HSE predicts that a Se-on-P substitution next to P on the In site (Se(P)–P(In)) in zinc blende indium phosphide (F4̄3m, #216) (global-minimum configuration found for each charge state) (remark: the pair may not be bound) has a relaxation volume ΔV_rel of the +2 charge state, Fermi energy at the valence band edge of 0.1 Å^3, an Ω_rel for q = +2 with EF at the conduction-band minimum of 28.5 Å^3, a linear strain dependence of the formation energy under in-plane biaxial tension on (001), defect charge +2, Fermi level pinned at the valence band edge of 0 meV/%, a dE_f/dε for uniaxial stress ∥ [110] (ε > 0 in tension, q = +2, EF = E_VBM, min. over orientations) of -38 meV/% and a max ∂E_form/∂ε for [110] uniaxial stress, tension positive, maximum taken over orientations, charge state q = +2, εF = VBM of 37 meV/%.